Calculated properties

Compound, Space group, Case, expt., Method, Remark, Result
InTl, "Imma, orthorhombic", -, -, DFT-PBE, -, density of states within about 0.4 eV of the Fermi level 0.535 states/eV per atom; energy relative to the R-3m order 1.047 meV/atom
Ru3Al4, Cm, -, -, DFT (r2SCAN), doubtful: it includes the strain energy of another functional's geometry, energy of formation -0.5 eV/atom
CaHfO2S, P4/mmm, -, -, SevenNet-l3i5 (machine-learned potential), -, bulk modulus 113 GPa
HfTe2, P63mc, -, -, optB88-vdW, -, density of states within about 0.2 eV of the Fermi level 0.190 states/eV per atom; shear modulus (Hill average) 15.72 GPa; Young's modulus (Hill average) 39.36 GPa; elastic constant C11 76.10 GPa; elastic constant C12 16.51 GPa; elastic constant C13 9.96 GPa
HgZnTe2, P3m1, -, -, PBEsol+U, -, volume 31 Å³/atom
AlAgTe2, "Pm, monoclinic", -, -, PET-OMat-S (machine-learned potential), -, lowest optical phonon at the zone centre (negative if imaginary) 14.88 cm⁻¹
LaLuAl2O6, P-3m1, -, -, DFT-PBE, -, volume 13 Å³/atom
MoNbSe2Te2, -, "two-dimensional crystal, biaxially strained in plane by +3%", -, r2SCAN+rVV10, -, density of states within about 0.2 eV of the Fermi level 0.475 states/eV per atom
LiBiO3, R-3c, -1% biaxial strain in the (0001) plane, -, DFT-PBEsol, -, "energy relative to the unstrained cell 1.804 meV/atom; mean in-plane stress, positive in tension -2.151 GPa"
BiAgCa2O4, "Pmc21, orthorhombic", -, -, DFT-PBEsol, -, calculated band gap 0.0 eV
Ga5YN6, "P-3m1, trigonal", -, -, PET-OMAD-S (machine-learned potential), -, shear modulus (Hill average) 110.6 GPa; Young's modulus (Hill average) 279.6 GPa; elastic constant C11 388.9 GPa; elastic constant C12 133.2 GPa; elastic constant C13 75.09 GPa; elastic constant C33 433.1 GPa
h-BN, P63/mmc, +2.4% biaxial strain in the (0001) plane, "unstrained BN (hexagonal, P63/mmc): band gap = 6.0 eV", PBE0@PBE, -, calculated band gap 5.3 eV
TaHf, "Cm, monoclinic", -, -, PET-MAD-S 1.6 (machine-learned potential), -, energy of formation 0.1 eV/atom
Nb2HfN3, "I4/mmm, tetragonal", "(110) biaxial strain, ε = +1%", -, MACE-MPA-0 (machine-learned potential), -, "energy relative to the unstrained cell 4.163 meV/atom; mean in-plane stress, positive in tension 5.695 GPa"
Mo3P, "I-42m, tetragonal", -, -, TPSS, -, density of states within about 0.4 eV of the Fermi level 0.694 states/eV per atom
bulk Janus 3R-MoSSe, -, -, -, GLLB-SC, -, hole mass (harmonic mean over directions) 0.751 m_e
Si2CGe, Pmm2, +6.75% shear strain between [100] and [001], -, DFT-PBE, -, calculated band gap 0.0 eV
TiSiC2, "P3m1, trigonal", -, -, DFT-PBEsol, -, energy of formation -0.1 eV/atom
cubic TiBaO3, -, -, -, DFT-PBEsol, doubtful: it includes the strain energy of another functional's geometry, energy relative to the C2221 structure -7.79 meV/atom
TaSi3C4, "P3m1, trigonal", "uniaxially strained by +3% along [11-20], zero transverse strain", -, DFT-PBE, -, calculated band gap 0.0 eV
Ta2Te5, I4/mmm, -, -, DFT (LDA), -, volume 47 Å³/atom
ZnSnBi2, R3m, -, -, PET-MAD-S 1.6 (machine-learned potential), -, bulk modulus 37 GPa
L12 FePd3, Pm-3m, -, "saturation moment per atom = 1 μB (Cu3Au type, approximate value)", DFT (r2SCAN), -, net moment 1.1 μB/atom
AlB2-type VB2, P6/mmm, "-3% biaxial strain in the (0001) plane, other dimensions held", -, DFT (r2SCAN), without LO-TO splitting, top optical phonon 1055 cm-1